At the vdW-DF-cx level, rhombohedral Co3 Ni1 Te8 [R-3, #148] shows a D(E) averaged from about 0.4 eV below to about 0.4 eV above E<sub>F</sub> of 0.698 states/eV per atom.

At the r2SCAN meta-GGA level, G-phase MnAl<sub>12</sub> shows a D(E) averaged from about 0.4 eV below to about 0.4 eV above E<sub>F</sub> of 0.266 states/eV per atom.

According to DFT (PBEsol), A15 Mo<sub>3</sub>Ge has a D(E) averaged from about 0.4 eV below to about 0.4 eV above E<sub>F</sub> of 0.478 states/eV per atom, a G<sub>H</sub> of 130.4 GPa, a Young's modulus E in the Hill approximation of 334.9 GPa, an elastic constant C<sub>11</sub> of 471.9 GPa, an elastic constant C<sub>12</sub> of 152.6 GPa and an elastic constant C<sub>44</sub> of 113.8 GPa.

According to HSE06 hybrid DFT, orthorhombic Al1 Ti1 [Cmcm, #63] has a D(E) averaged from about 0.4 eV below to about 0.4 eV above E<sub>F</sub> of 0.546 states/eV per atom and a max. Γ phonon freq. (computed cell) of 440.8 1/cm.